tantalum arsenide (I4_1md, tetragonal), biaxial ε∥ = -3%, (110) plane | PET-OMat-S (machine-learned potential) | lowest optical phonon at the zone centre (negative if imaginary) 128.5 cm⁻¹
cubic Ba2BiTaO6 (Fm-3m, cubic) | SevenNet-l3i5 (machine-learned potential) | energy relative to the C2/m structure 15.67 meV/atom
Sn5Cu3O8 (P4mm, tetragonal), biaxial ε∥ = -1.5%, (001) plane | GGA-PBEsol | density of states within about 0.4 eV of the Fermi level 0.270 states/eV per atom
SnSi3C2Ge2 (Pm, monoclinic), at 20 GPa | optB88-vdW | density of states within about 0.2 eV of the Fermi level 0.212 states/eV per atom
PtTa4C4Sn (P3m1, trigonal) | GGA-PBEsol | density of states within about 0.2 eV of the Fermi level 0.588 states/eV per atom
Ag2CuAl (Pmm2, orthorhombic) | GGA-PBE | volume 15.7 Å³/atom
Ge3Si3N8 (C2, monoclinic), uniaxially strained by +1.2% along [001] | DFT-LDA | volume 10.3 Å³/atom
gamma-TiCu (P4/nmm) | rSCAN | density of states at the Fermi level 0.571 states/eV per atom | mean Fermi velocity 3.901 10⁵ m/s